ordered MoSe₀.₅Te₁.₅ [Pm, no. 6], +1.5% uniaxial strain parallel to [100]
functional: r2SCAN+D3(BJ)
volume per atom: 25.0 Å3/atom

MnCrTa₂ [P4/mmm, no. 123]
functional: DFT (PBEsol)
remark: without LO-TO splitting
maximum zone-center phonon frequency (no LO-TO splitting): 303 cm^-1

Sn₂K₂TeSe₅ [P1, no. 1]
functional: M06-2X
calculated band gap: 4.36 eV

ordered Mg₀.₅Zn₀.₅Se [P-4m2, no. 115], at p = 2 GPa
functional: HSE06+BSE
589 nm refractive index with excitonic contributions included: 2.635

AgCsTe [P-6m2, no. 187]
functional: vdW-DF3-opt2
calculated band gap: 0.42 eV

Cd5SeTe4 [R-3m]
functional: r2SCAN meta-GGA
volume per atom: 27.1 Å3/atom

Ca2STe [R3m]
functional: PET-OMAD-S (machine-learned potential)
heat of formation: -1.59 eV per atom

PdAu [R-3m]
functional: r2SCAN+D3(BJ)-ATM
volume per atom: 16.1 Å3/atom

MgAuZn2 [I4/mmm]
functional: PET-MAD-S 1.6 (machine-learned potential)
volume per atom: 15.8 Å3/atom

Zn₅Cu [R32, no. 155]
functional: r2SCAN+rVV10
volume per atom: 13.2 Å3/atom

Pb₃SnF₄Br₄ [Cm, no. 8], +1.6% [010] uniaxial strain, lateral dimensions fixed
functional: rVV10
remark: without LO-TO splitting
maximum zone-center phonon frequency (no LO-TO splitting): 323 cm^-1

Ru₂LaSiAs [I4mm, no. 107]
functional: HISS
elastic modulus C33: 179.4 GPa
elastic modulus C44: 96.95 GPa
Poisson's ratio from the Hill-averaged bulk and shear moduli: 0.212
polycrystalline P-wave velocity: 5.755 km s⁻¹
polycrystalline transverse sound velocity: 3.479 km s⁻¹
Debye temperature from elastic wave velocities: 438.8 K

Ag₂BeGeS₄ [I-4, no. 82], +1.12% [110]/[001] shear strain
functional: DFT (PBEsol)
lowest zone-center optical phonon frequency (negative if imaginary): 35.73 cm^-1
average electronic part of the relative permittivity: 7.849
n_∞ (orientational average): 2.801

MoP2 [Cmc21]
functional: r2SCAN+D3(BJ)-ATM
D(E) averaged from about 0.2 eV below to about 0.2 eV above E_F: 0.159 states/eV per atom

HgMg₂O₃ [P4/nmm, no. 129]
functional: PET-OMat-S (machine-learned potential)
remark: without LO-TO splitting
maximum zone-center phonon frequency (no LO-TO splitting): 622 cm^-1

Mg₃BaTe₄ [P4/mmm, no. 123]
functional: HSE06 hybrid DFT
calculated band gap: 0.72 eV

Ga₂GeSe [I-42d, no. 122], at p = 8 GPa
functional: r2SCAN meta-GGA
remark: without LO-TO splitting
maximum zone-center phonon frequency (no LO-TO splitting): 331 cm^-1

AlB₂P₃ [P3m1, no. 156], +0.75% uniaxial strain parallel to [0001]
functional: PET-OMat-S (machine-learned potential)
volume per atom: 14.5 Å3/atom

CdHg₄SeTe₄ [R3m, no. 160]
functional: GAM
volume per atom: 38.0 Å3/atom

AuMgCsSeS [C2/m, no. 12]
functional: r2SCAN meta-GGA
average electronic part of the relative permittivity: 4.482
n_∞ (orientational average): 2.117

ZrSe₂Br₂ [C2/m, no. 12]
functional: rVV10
CBM effective mass: 0.54 mₑ

PtCu₂Fe [P4/mmm, no. 123]
functional: r2SCAN meta-GGA
mass per unit volume: 12.23 g/cm3
nearest-neighbor distance averaged over all atoms: 2.599 Å
average nearest-neighbor distance around Fe (CN = 12): 2.628 Å
average nearest-neighbor distance around Cu (CN = 12): 2.628 Å

Au₅Ta [C2/m, no. 12], +3% (001) biaxial strain
functional: DFT (PBEsol)
volume per atom: 17.4 Å3/atom

TlKCs₂Cl₆ [Fm-3m, no. 225]
functional: DFT (PBEsol)
volume per atom: 33.2 Å3/atom

RuPbTeO₆ [P312, no. 149], (0001) biaxial strain, ε_∥ = +2%, ε_⊥ = 0
functional: r2SCAN meta-GGA
net magnetization: 0.22 μB/atom

ScFrO₂ [I-42d, no. 122]
functional: HSE06 hybrid DFT
elastic modulus C13: 39.67 GPa
elastic modulus C33: 58.49 GPa
elastic modulus C44: 9.81 GPa
Poisson's ratio from the Hill-averaged bulk and shear moduli: 0.364
polycrystalline P-wave velocity: 3.438 km s⁻¹
polycrystalline transverse sound velocity: 1.589 km s⁻¹

CaLa2Ga3 [P4/mmm]
functional: HISS
lowest zone-center optical phonon frequency (negative if imaginary): 63.77 cm^-1

MoMnTi [Imma, no. 74]
functional: r2SCAN meta-GGA
remark: doubtful
heat of formation: -0.04 eV per atom

Ga₂In₄As₃Sb₃ [P3m1, no. 156]
functional: PET-MAD-S 1.6 (machine-learned potential)
lowest zone-center optical phonon frequency (negative if imaginary): 25.66 cm^-1

spinel Sc2MgSe4 [Fd-3m]
functional: PET-MAD-S 1.6 (machine-learned potential)
volume per atom: 24.9 Å3/atom

Si [C2/m, no. 12], +2% uniaxial strain parallel to [100]
functional: r2SCAN meta-GGA
calculated band gap: 0.50 eV
expt.: unstrained Si (adamantine, Fd-3m): band gap = 1.12 eV (300 K)

NaBC [P6₃/mmc, no. 194], +3% (0001) biaxial strain
functional: DFT (PBEsol)
volume per atom: 10.0 Å3/atom